DFT results

* Sn$_{2}$ZrTiO$_{6}$ (Pmm2): GGA-PBE (remark: doubtful) directionally averaged hole effective mass (harmonic mean) 0.550 m_e
* PbCd$_{4}$S$_{4}$Se (I$\bar{4}$m2): PBE+D3 directionally averaged hole effective mass (harmonic mean) 1.474 m_e
* Mg$_{2}$CdO$_{3}$ (P$\bar{3}$m1), in the Mg$_{2}$ZnO$_{3}$ lattice: GGA-PBEsol directionally averaged hole effective mass (harmonic mean) 1.440 m_e
* SI$_{2}$ (P4$_{2}$/mnm): LDA directionally averaged hole effective mass (harmonic mean) 0.543 m_e, elastic stiffness c11 19.37 GPa, elastic stiffness c12 16.70 GPa, elastic stiffness c13 5.76 GPa, elastic stiffness c33 66.03 GPa
* GaAlP$_{2}$ (P3m1): PBE+D3(BJ) directionally averaged hole effective mass (harmonic mean) 0.330 m_e
* CsSb$_{2}$Se$_{4}$ (P$\bar{1}$), biaxially strained by +1% in the (001) plane: GGA-PBEsol directionally averaged hole effective mass (harmonic mean) 0.593 m_e, strain energy E$_{s}$ 0.650 meV atom⁻¹, ⟨σ$_{∥}$⟩ (tension positive) 0.367 GPa
* SnSi$_{7}$C$_{8}$ (P3m1): GFN1-xTB (tight binding) directionally averaged hole effective mass (harmonic mean) 1.240 m_e, G$_{VRH}$ 125.9 GPa, E$_{VRH}$ 312.5 GPa, elastic stiffness c11 396.9 GPa, elastic stiffness c12 126.9 GPa
* HfZr2SiO8 (Pmmm): mBJ directionally averaged hole effective mass (harmonic mean) 3.171 m_e
* In5Al2PAs6 (Imm2), -1% biaxial strain in the (001) plane: GGA-PBEsol (remark: doubtful: the gap is so narrow that the bands may be inverted) directionally averaged hole effective mass (harmonic mean) 0.060 m_e
* AlGa3O6 (Cm), -1% biaxial strain in the (010) plane: GGA-PBE (remark: doubtful) directionally averaged hole effective mass (harmonic mean) 3.138 m_e
* HfZrO$_{4}$ (Pc), biaxially strained by +1% in the (100) plane: LDA directionally averaged hole effective mass (harmonic mean) 3.040 m_e, strain energy E$_{s}$ 2.630 meV atom⁻¹, ⟨σ$_{∥}$⟩ (tension positive) 4.029 GPa
* Ge$_{9}$Si (R3m): PBE+D3(BJ) directionally averaged hole effective mass (harmonic mean) 0.056 m_e
* LuNbO$_{4}$ (P$\bar{4}$m2): r²SCAN directionally averaged hole effective mass (harmonic mean) 1.486 m_e
* PbSrHfSnO6 (Pmmm): GGA-PBE (remark: doubtful) directionally averaged hole effective mass (harmonic mean) 1.593 m_e
* GeSiN2O (Cm), +1.5% uniaxial strain along [010]: GGA-PBE (remark: doubtful) directionally averaged hole effective mass (harmonic mean) 2.551 m_e
* InGaS$_{2}$ (P$\bar{6}$m2): PBE+D3 directionally averaged hole effective mass (harmonic mean) 0.331 m_e
* SiGe2N4 (P21/m): GGA-PBEsol directionally averaged hole effective mass (harmonic mean) 1.469 m_e
* Ba$_{3}$ZrTi$_{2}$O$_{9}$ (P4mm), under 20 GPa pressure: GGA-PBEsol (remark: doubtful) directionally averaged hole effective mass (harmonic mean) 0.577 m_e
* In$_{4}$Te$_{2}$SeS (Cm): GGA-PBE directionally averaged hole effective mass (harmonic mean) 0.311 m_e
* AuScO2 (R-3m): LDA directionally averaged hole effective mass (harmonic mean) 0.305 m_e
* Li$_{2}$TaNbO$_{6}$ (R3), (0001)-plane biaxial strain: +1.5%, cell clamped out of plane: GGA-PBE directionally averaged hole effective mass (harmonic mean) 2.027 m_e, strain energy E$_{s}$ 4.442 meV atom⁻¹, ⟨σ$_{∥}$⟩ (tension positive) 4.470 GPa
* MgLaLuS$_{4}$ (I4mm): r²SCAN+rVV10 directionally averaged hole effective mass (harmonic mean) 0.763 m_e
* Sn$_{2}$O$_{3}$ (P2$_{1}$/c), in the Pb$_{2}$O$_{3}$ lattice: r²SCAN directionally averaged hole effective mass (harmonic mean) 1.482 m_e
* NaLaTi2O6 (Pmm2), at 10 GPa: LDA (remark: doubtful) directionally averaged hole effective mass (harmonic mean) 1.169 m_e